Calculated properties

Within rev-vdW-DF2, AuTaZr<sub>2</sub> in #123 is found to have a heat of formation of -0.27 eV atom⁻¹.
Within PET-MAD-S 1.6 (machine-learned potential), Na2Sr2ZnHgBi2 in P-4m2 (3 + 3 superlattice) is found to have a volume of 30.6 Å3/atom.
Within PET-MAD-S 1.6 (machine-learned potential), CsRbAgCuTe2 in P-6m2 (2 + 2 superlattice) is found to have an elastic stiffness coefficient c<sub>44</sub> of 13.09 GPa, a polycrystalline Poisson's ratio ν (Hill average) of 0.252, a longitudinal sound speed in the polycrystalline material of 3.054 km/s, an isotropic aggregate V<sub>S</sub> of 1.759 km/s and a Debye characteristic temperature from elastic data of 178.8 K.
BaSrMg2Co2Ga4 in P4/mmm (1 + 1 superlattice) was studied in MACE-MPA-0 (machine-learned potential), where its heat of formation equals -0.27 eV atom⁻¹.